Calculated properties

With RPA+ on HSE06's orbitals, we obtain for Ni migration by the interstitial mechanism in Y2O3 (bixbyite, charge 0) (remark: this method missed its lab check) a migration barrier (in all three dimensions) of 1.53 eV.

With DFT-HSE06, we obtain for W migration by the vacancy mechanism in GeO2 (space group P42/mnm) (rutile, on Ge's site, paired with a vacancy of Ge, charge -2) a migration barrier (along [0 0 1]) of 4.52 eV and a top of the highest hop in which the guest moves of 4.08 eV.

With r²SCAN+U on a learned potential's paths, we obtain for oxygen vacancy (Va_O) diffusion in BaLaMn2O6 (space group P4/mmm) (path: the easiest) a migration barrier of 0.89 eV.

With DFT-r2SCAN, we obtain for interstitial molybdenum (Mo_i) diffusion in anatase TiO2 (space group I41/amd) (q=+6) a migration barrier (in all three dimensions) of 2.51 eV.

With RPA+ on HSE06's orbitals, we obtain for interstitial chlorine (Cl_i) diffusion in bulk 2H-WS2 (q=-1) (remark: r2SCAN's barrier changed by -0.32 eV from the smaller supercell to the larger, so it may not be converged in the cell's size; r2SCAN's value in the smaller cell, where this and the later corrections are taken, differs from the larger cell's by 0.30 eV; The program warned of gap_may_close; this method missed its lab check) a migration barrier (within the (0 0 1) plane) of 1.50 eV.

With r²SCAN+rVV10 on a learned potential's paths, we obtain for sulfur vacancy (Va_S) diffusion in Bi2S3 (space group C2/m) (ion charge: -2, path: the easiest) a migration barrier of 0.93 eV.

With DFT-HSE06, we obtain for interstitial hydrogen (H_i) diffusion in α-quartz SiO2 (q=+1) (remark: this method missed its lab check) a migration barrier (along [0 0 1]) of 0.31 eV.

Calculations on Cu migration by the interstitial mechanism in CdTe (zinc-blende, charge +1) with DFT-HSE06 (remark: this method missed its lab check) yield a migration barrier (in all three dimensions) of 0.44 eV.

Calculations on the indium–vacancy pair moving on the aluminum sublattice in corundum Al2O3 (q=-3) with RPA+ on HSE06's orbitals (remark: this method missed its lab check) yield a migration barrier (in all three dimensions) of 2.71 eV.

Calculations on interstitial molybdenum (Mo_i) diffusion in diamond-cubic C (q=0) with RPA+ on HSE06's orbitals (remark: At the highest saddle the closed shell isn't the lowest electronic state; The program warned of excitonic_instability) yield a migration barrier (in all three dimensions) of 4.33 eV.

With HSE06 on a learned potential's paths, we obtain for magnesium vacancy (Va_Mg) diffusion in Mg2CdS3 (space group Fdd2) (ion charge: 2, path: the easiest) a migration barrier of 0.84 eV.

With CCSD(T) embedded in RPA+, we obtain for interstitial sulfur (S_i) diffusion in ordered zinc-blende Si0.5Ge0.5 (q=0) (remark: The program warned of excitonic_instability at the lowest form or on the highest hop, so an electronic state may not be the lowest; At the highest saddle the closed shell isn't the lowest electronic state; HSE06's gap at that k-point is only 0.28 eV in one structure, and the RPA is unsure at small gaps; The program warned of excitonic_instability; The region's orbitals weren't clearly set apart from the rest in both structures, so the two regions may not be alike) a migration barrier (in all three dimensions) of 1.73 eV.

Calculations on interstitial helium (He_i) diffusion in ZnO (q=0) with DFT-r2SCAN (remark: this method missed its lab check) yield a migration barrier (along [0 0 1]) of 0.93 eV.

With CCSD(T) embedded in RPA+, we obtain for interstitial sulfur (S_i) diffusion in zinc-blende BAs (q=0) (remark: The region's orbitals weren't clearly set apart from the rest in both structures, so the two regions may not be alike; this method missed its lab check) a migration barrier (in all three dimensions) of 1.12 eV.

With RPA+ on HSE06's orbitals, we obtain for Sc migration by the vacancy mechanism in Ga2O3 (β-phase, on Ga's site, paired with a vacancy of Ga, charge -3) (remark: r2SCAN's barrier changed by -0.47 eV from the smaller supercell to the larger, so it may not be converged in the cell's size; r2SCAN's value in the smaller cell, where this and the later corrections are taken, differs from the larger cell's by 0.47 eV; this method missed its lab check) a migration barrier (along [0 1 0]) of 1.97 eV.

With DFT-HSE06, we obtain for interstitial antimony (Sb_i) diffusion in zinc-blende BN (space group F-43m) (q=-1) a migration barrier (in all three dimensions) of 5.65 eV.

Calculations on interstitial nitrogen (N_i) diffusion in 4H-SiC (space group P63mc) (q=0, unpaired electrons: 1) with DFT-r2SCAN yield a migration barrier (within the (0 0 1) plane) of 2.44 eV and a upper bound on the migration barrier (in all three dimensions) of 3.08 eV.

Calculations on fluorine vacancy (Va_F) diffusion in Na2MgAlF7 weberite (ion charge: -1, path: the easiest) with HSE06 on a learned potential's paths yield a migration barrier of 0.40 eV.

Calculations on the sulfur–vacancy pair moving on the nitrogen sublattice in AlN (q=+2) with DFT-HSE06 (remark: The guest and the vacancy have formal charges of one sign, so they may repel, and be kept together only by the definition) yield a migration barrier (within the (0 0 1) plane) of 4.84 eV and a top of the highest hop in which the guest moves of 4.10 eV.

Calculations on the tungsten–vacancy pair moving on the tin sublattice in rutile SnO2 (space group P42/mnm) (q=-2) with DFT-HSE06 yield a migration barrier (along [0 0 1]) of 3.98 eV and a top of the highest hop in which the guest moves of 3.56 eV.

Calculations on interstitial bromine (Br_i) diffusion in bixbyite In2O3 (q=+1) with RPA+ on r²SCAN's orbitals (remark: this method missed its lab check) yield a migration barrier (in all three dimensions) of 1.19 eV.

Calculations on the phosphorus–vacancy pair moving on the nitrogen sublattice in β-Si3N4 (q=+1) with DFT-r2SCAN (remark: At the highest saddle the closed shell isn't the lowest electronic state; this method missed its lab check) yield a migration barrier (along [0 0 1]) of 4.92 eV.

With DFT-r2SCAN, we obtain for Pd migration by the interstitial mechanism in Sc2O3 (space group Ia-3) (bixbyite, charge +2, unpaired electrons: 2) (remark: If the spin changes on the way, to 0 unpaired electrons, the barrier in r2SCAN could be as low as 1.37 eV; If the spin changes on the way, to 0 unpaired electrons, the barrier in HSE06 could be as low as 1.28 eV) a migration barrier (in all three dimensions) of 1.98 eV.

With RPA+ on r²SCAN's orbitals, we obtain for interstitial zirconium (Zr_i) diffusion in monoclinic HfO2 (q=+4) (remark: this method missed its lab check) a migration barrier (along [1 0 0]) of 2.43 eV.